Computed values

With DFT-r2SCAN, we obtain for MoCu2O5 (space group C2/m) an incompressibility of 64 GPa.
Calculations on In2Te3 (space group Cc) with r²SCAN+rVV10 yield an incompressibility of 24 GPa.
With DFT-r2SCAN, we obtain for BeB9O13(OH)3 (space group P1) an incompressibility of 153 GPa.
With DFT-PBEsol, we obtain for MnTh2N4 (space group I4/mmm) an incompressibility of 232 GPa.
With r²SCAN+U+rVV10, we obtain for Ba4ZnScRuMoO12 (space group Pmmn) an incompressibility of 155 GPa.
Calculations on Co5Ta3B2 (space group P4/mbm) with DFT-r2SCAN yield an incompressibility of 260 GPa.
Calculations on TcHfSb (space group I4/mmm) with DFT-r2SCAN yield an incompressibility of 125 GPa.
With DFT-r2SCAN, we obtain for ZrCrFe (space group Cmcm) an incompressibility of 95 GPa.